Sr3Te4O11 in P-1 | r2SCAN shifted to the HSE06 gap | onset of direct absorption at 1 per μm: 4.44 eV | computed onset above band gap: 0.06 eV | onset of direct absorption at 10 per μm: 4.85 eV | direct absorption at 589 nm: 0.00 per μm | efficiency of an ideal solar cell 0.5 μm thick by direct absorption: 0.0 %
monoclinic Zr3HfSc4 in C2/m | r2SCAN | computed band gap: 0.00 eV